DFT results

A P–H defect pair (P_C–H_i) in 4H-carborundum (hexagonal C site, spin moment 0 μB in charge state +2 and 1 μB in charge state +1, metastable in charge state +2) was studied in HISS (remark: one charge is never the lowest (negative U); the pair isn't bound at some charges; from an extrapolated curve; such values missed their lab check), where its E(q = +1, Req of q = +2) − E(q = +1, Req of q = +1) equals 3.37 eV.